{"formula": "Ca3SnSe4", "sg": "P4/mmm", "xc": "r2SCAN+rVV10", "largest phonon frequency in the Brillouin zone [cm⁻¹]": 252, "maximum ωLO(Γ) [cm⁻¹]": 252, "mean phonon frequency [cm⁻¹]": 136, "Debye temperature from the mean phonon frequency [K]": 260, "maximum phonon gap width Δω_max [cm⁻¹]": 0, "E_ZPE [meV atom⁻¹]": 25.2}
{"formula": "monoclinic Fe3Se4", "xc": "r2SCAN+rVV10", "dω/dP of the highest-frequency phonon [cm-1/GPa]": 1.1, "γi of the highest-frequency mode": 0.28, "minimum mode Grüneisen parameter γ_min (ω ≥ 50 cm-1)": -0.1, "bulk modulus (K) [GPa]": 59}
{"formula": "Heusler InAu2Y", "sg": "Fm-3m", "xc": "r²SCAN", "dω/dP of the highest-frequency phonon [cm-1/GPa]": 3.6, "γi of the highest-frequency mode": 2.50, "minimum mode Grüneisen parameter γ_min (ω ≥ 50 cm-1)": 2.5, "bulk modulus (K) [GPa]": 101}
{"formula": "Y2BaS4", "sg": "Pnma", "case": "holes", "xc": "HSE06 + SOC", "S at carrier concentration 1e+18 cm⁻³ and T = 900 K [μV/K]": 676, "S at carrier concentration 1e+19 cm⁻³ and T = 900 K [μV/K]": 478, "S at carrier concentration 1e+20 cm⁻³ and T = 900 K [μV/K]": 285, "S at carrier concentration 1e+21 cm⁻³ and T = 900 K [μV/K]": 124}